Simulation summary

Compound; Symmetry; Case; Theory; Remark; Result
bare Cu(110); -; ordered monolayer of the thiol C12H26S (R-SH → RS* + ½ H2, R = dodecyl), 4.46 molecules per nm², 2 per cell; r2SCAN+rVV10 on rev-vdW-DF2 geometries; "this kind of calculation missed its lab check; without the metal adatoms that real thiolates bind; such changes were mostly too negative; a thicker slab binds a little more weakly"; WF shift vs. uncoated substrate -0.69 eV
Ge (germanium); No. 227; ordered alloy with Ti on 1 of 16 Ge sites, charge-neutral Ge15Ti cell with F-43m symmetry, sheared on the (111) plane in the [11-2] direction, remaining stresses relaxed to zero; r²SCAN; -; "strain normal to the shear plane at 1.4% shear strain 0.0 %; strain normal to the shear plane at 3.5% shear strain 0.0 %; strain normal to the shear plane at 7% shear strain 0.0 %; strain normal to the shear plane at 10.5% shear strain 0.1 %; strain normal to the shear plane at 14% shear strain 0.2 %; strain normal to the shear plane at 17.5% shear strain 0.2 %"
slab of Pca2_1 Hf0.5Zr0.5O2(111) in contact on both sides with the (111) surface of short-circuited platinum electrodes; -; 6 cation planes thick, ordered alloy, fcc Pt strained to fit the film, abrupt single-domain model, polarization counted from cubic fluorite, with Nb in place of all the outermost cations and 1/2 O added for each outermost cation at its top interface, polarized toward the top interface; PBEsol on r2SCAN+rVV10 geometries; "not checked against measurements; an electrode reconstructed; rough, as the potential in the film isn't linear; the film became distorted at an interface"; E⊥ in the film (normal to the film plane, negative if opposing P) -3.2 MV/cm
clean (10-10) surface of AlN; -; "surface Al atom (bonded to 3 N, and to F of the adsorbate; 0.1 Å above the adsorbate-free surface's top heavy atom; one of 2 alike) beside intact adsorbed BF3, 1.08 nm⁻² coverage"; PBEsol ΔSCF on r2SCAN+rVV10 geometries; "its lab check passed, but had no case like this; at best metastable, as a reacted form is lower; a bond of the surface opens"; binding energy offset of the aluminum 2p3/2 photoemission peak from the substrate's own peak 0.70 eV